Simulation summary

Task: estimate the r2SCAN on HSE06 geometries result for an In-on-Al substitution (InAl) in α-Al2O3 (charge +1, spin 1/2, about C1 symmetry, nucleus: Al with 6 O at 1.82 to 2.00 Å, 1.86 Å from the atom with the most spin).
Answer: quadrupole coupling eQVzz/h of ²⁷Al -3.00 MHz and net spin on the atom (in its Voronoi cell) -0.007 electrons

Task: estimate the DD-PBE0 on HSE06 geometries result for a pair made of an interstitial H atom and a vacant N site (H_i–Va_N) in AlN (charge +1, spin 1/2, about C1 symmetry, nucleus: Al with 3 N at 1.85 to 1.89 Å, 3.17 Å from the atom with the most spin) (remark: this charge is never the stable one).
Answer: quadrupole coupling eQVzz/h of ²⁷Al 15.6 MHz and net spin on the atom (in its Voronoi cell) 0.219 electrons

Task: estimate the HSE06 result for a pair made of a native N interstitial and an Al-on-Ga substitution (N_i–Al_Ga) in GaN (charge +1, spin 1, about Cs symmetry, nucleus: Al with 4 N at 1.85 to 1.90 Å, part of the defect, 2.69 Å from the atom with the most spin).
Answer: quadrupole coupling eQVzz/h of ²⁷Al 13.5 MHz, field-gradient asymmetry η 0.26, net spin on the atom (in its Voronoi cell) 0.037 electrons, net s spin on the atom (in its PAW sphere) 0.006 electrons, net p spin on the atom (in its PAW sphere) 0.014 electrons and net d spin on the atom (in its PAW sphere) 0.011 electrons

Task: estimate the DD-PBE0 on HSE06 geometries result for a pair made of a vacant N site and an Al-on-Si substitution (VN–AlSi) in sinoite (N2OSi2) (charge -1, spin 1/2, about C1 symmetry, nucleus: Al with 1 O at 1.73 Å and 2 N at 1.85 to 1.86 Å, part of the defect, 2.69 Å from the atom with the most spin).
Answer: quadrupole coupling eQVzz/h of ²⁷Al 7.20 MHz and net spin on the atom (in its Voronoi cell) 0.098 electrons